Computed values

GaMn2Zn5 (Pbam, No. 55) / r²SCAN / E_form -0.12 eV per atom
GeKS3Y (P2_1/m, No. 11) / r2SCAN+rVV10 / energy above the convex hull 62 meV atom⁻¹ / cohesive energy 4.62 eV per atom / crystal density 3.12 g/cm3
La4PdTe3 (P2/c, No. 13) / r2SCAN+rVV10 / La 5d PDOS per atom integrated over occupied states 2.1 / normalized first moment of the occupied La 5d projected density of states about EF -2.52 eV / La 4f PDOS per atom integrated over occupied states 0.2 / normalized first moment of the occupied La 4f projected density of states about EF -2.40 eV / Pd 4d PDOS per atom integrated over occupied states 9.2 / normalized first moment of the occupied Pd 4d projected density of states about EF -3.40 eV
Tl2PbMo2O8 (R-3m) / r²SCAN / Tl 6s PDOS per atom integrated over occupied states 1.8 / occupied Tl 6s band center relative to the valence band maximum -2.37 eV / Tl 6p PDOS per atom integrated over occupied states 0.5 / occupied Tl 6p band center relative to the valence band maximum -3.21 eV / Pb 6s PDOS per atom integrated over occupied states 1.9 / occupied Pb 6s band center relative to the valence band maximum -5.48 eV
MnRhAu2 (P4/mmm) / r²SCAN / shortest Au–Au distance 2.80 Å / Mn–Rh nearest-neighbor distance 2.80 Å
ordered Cs0.625Rb0.375Cl (R-3m, No. 166) / r2SCAN+rVV10 / me* 0.43 m_e
Cl4NaV (C2/c, No. 15) / r2SCAN+U+rVV10 / mean atomic volume 23.8 Å3/atom
B6O12Ra2Yb (R-3, No. 148) / HSE06 / calculated Eg^dir 1.55 eV / calculated band gap in the presence of spin-orbit coupling 0.94 eV / calculated minimum vertical band gap in the presence of SOC 0.94 eV
C16H13CuIN2P (P-1) / r2SCAN+rVV10 shifted to the HSE06 gap / RI at 589 nm (vibration direction 42° from b) 1.91 / 589 nm refractive index along an indicatrix axis inclined at 34° to a 2.02 / n (λ = 589 nm, E at 29° to c) 2.08
Al18Mg3Mo2 (Fd-3m, No. 227) / r²SCAN / DOS at EF 0.28 per eV per atom
Y2CI2 (P-3m1) / r2SCAN+rVV10 shifted to the HSE06 gap / long-wavelength refractive index 2.75 / ion-clamped dielectric constant 7.57 / refractive index at a wavelength of 589 nm 2.70 / birefringence in the long-wavelength limit 0.253 / birefringence Δn at 589 nm 0.166 / direct absorption onset at α = 1 μm⁻¹ 1.60 eV
SrB2S4 (P21/c) / GW (G0W0 from r2SCAN) / calculated VBM–CBM gap 4.50 eV
bismuth (I4/mmm, No. 139) / r2SCAN+rVV10 / ħω_p 8.96 eV / rms Fermi velocity ⟨v_F²⟩^(1/2) 15.3 ×10⁵ m/s / product of resistivity and mean free path 9.61 ×10⁻¹⁶ Ω m² / smallest principal plasma frequency 5.09 eV / largest intraband plasma frequency 10.37 eV / ρ0λ along the best axis 7.30 ×10⁻¹⁶ Ω m²
CuNi2Sr2 (Immm, No. 71) / r²SCAN / Bader volume averaged over Sr sites 19.9 Å³ / Bader volume averaged over Ni sites 21.8 Å³ / Bader volume averaged over Cu sites 21.6 Å³
GeNi3Si2Ti3 (P-62m, No. 189) / r²SCAN / ε2 at 3 eV excluding the intraband (Drude) term 16 / ε2 at 5 eV excluding the intraband (Drude) term 8.4
LaN4Y3 (P2/c, No. 13) / r²SCAN / rate of change of the band gap with pressure -10.5 meV/GPa / calculated hydrostatic deformation potential of the gap (dE_g/dlnV) 1.66 eV / calculated slope of the minimum direct gap vs. ln(V/V0) 1.66 eV / bulk modulus 157 GPa